DFT results

crystal & symmetry & case & functional & remark & result \\
\hline
Zn₂CdO₃ & #36 & - & DFT (PBEsol) & - & Debye temperature from elastic wave velocities 318.3 K \\
Mg₄La₅Al & #123 & neutral magnesium-on-aluminum antisite (Mg_Al), vs. pure elements, 40 atoms/cell & DFT (PBEsol) & - & energy of formation 0.45 eV \\
silver metaborate (AgBO₂) & #15 & (001)-oriented surface, 9.5 Å slab & DFT-LDA & doubtful: it includes the strain energy of another functional's geometry & surface energy σ 0.84 J m-2 \\
Li₃IrO₄ & #2 & neutral vacant lithium site (Va_Li) (site 2 of 2), 32-atom supercell & hybrid DFT (HSE06) & doubtful & total spin moment per cell 1 μ_B \\